Simulation summary

Compound  Space group  Theory  Remark  net spin moment [μB per atom]
Ba4La16Ni20Sn37Sb3  Cm  r2SCAN  -  0.00
minium (lead(II,IV) oxide)  -  HSE06  -  0.00
gallium arsenide  No. 157  r2SCAN+rVV10  -  0.00
magnesium selenide  No. 205  r2SCAN+rVV10  -  0.00
SnTa2O6  Pnma  HSE06  -  0.00
Sn2TaF9 (tin tantalum fluoride)  No. 198  r2SCAN+rVV10  -  0.00
LiGa5S8  C2  r2SCAN+rVV10  -  0.00
LaBi  I4/mmm  optB86b-vdW  -  0.00
Ba2Sr3O(O2)4  No. 139  r2SCAN  -  0.00
Pt7Sn3  C2/m  r2SCAN  -  0.00
lithium zirconate  No. 70  PBE0  -  0.00
YScSeS  No. 160  r2SCAN  -  0.00
cobalt tellurite  No. 148  r2SCAN+U+rVV10  -  0.00
YSnI5 (yttrium tin iodide)  No. 12  r2SCAN  -  0.00
tantalum diselenide  No. 40  r2SCAN+D4  -  0.00
GaTi6VO16 (gallium titanium vanadium oxide)  No. 6  r2SCAN+rVV10  -  0.00
Ta2Se (tantalum selenide)  No. 129  rev-vdW-DF2  -  0.00
Cu-Ag compound Cu7Ag  No. 47  r2SCAN  -  0.00
Rh-Hf-In compound Rh2HfIn  No. 139  r2SCAN  -  0.00
Sc3HfN (scandium hafnium nitride)  No. 166  r2SCAN  the magnetic order is undecided  0.00
LaVO4  P21/c  HSE06  -  0.00
AgInSeS  No. 5  r2SCAN+rVV10  -  0.00
lanthanum(III) molybdate  No. 15  r2SCAN+U  -  0.00
Hf2IrZn  Fm-3m  r2SCAN  -  0.00
RbLaIr4Si4  P4/mmm  r2SCAN  -  0.00
BaLaHOF2  No. 166  r2SCAN+rVV10  -  0.00
Sn5B2O13  No. 3  r2SCAN  -  0.00
La3Bi5O12  P-1  r2SCAN+U  -  0.00
sodium niobate  No. 9  r2SCAN  -  0.00
BaMo2O5  P2/m  r2SCAN  the magnetic order is undecided  0.00
Fe-Pt-Al compound Fe2PtAl2  No. 139  r2SCAN  the magnetic order is undecided  0.93
ZnGa2SiN4  No. 31  HSE06  -  0.00